Crystal & Symmetry & Method & Remark & Formation energy [eV/atom] \\
\hline
GaIn$_{2}$Sb$_{3}$ & No. 119 & PET-MAD-S 1.6 (machine-learned potential) & - & -0.22 \\
ordered SrZr$_{0.5}$Ti$_{0.5}$O$_{3}$ & No. 123 & r2SCAN+rVV10 & doubtful: it includes the strain energy of another functional's geometry & -3.57 \\
Hf2ZrGeO8 & R3m & PBE & - & -2.81 \\
ordered Au$_{3}$Sn$_{0.5}$Ge$_{0.5}$ & No. 25 & PBE & doubtful: it includes the strain energy of another functional's geometry & 0.00 \\
ZrHf$_{4}$CN$_{4}$ & No. 160 & PET-MAD-S 1.6 (machine-learned potential) & - & -1.80 \\
NbLaO$_{4}$ & No. 26 & PBE & - & -2.93 \\
TaBiSr$_{2}$O$_{6}$ & No. 25 & MACE-MPA-0 (machine-learned potential) & doubtful: it includes the strain energy of another functional's geometry & -2.60 \\
Mg5Zn2O7 & Immm & PBEsol & - & -2.42 \\
Fe$_{6}$TaSi$_{6}$ & No. 191 & PBE & not the ground state & -0.40 \\
InZr$_{2}$C MAX phase & No. 194 & LDA & doubtful: it includes the strain energy of another functional's geometry & -0.78 \\
ordered In$_{0.5}$Ga$_{0.25}$Al$_{0.25}$Sb & No. 160 & PBE+D3(BJ) & - & -0.07 \\
ordered Rb$_{0.5}$Na$_{0.5}$F & No. 166 & PBEsol & - & -2.62 \\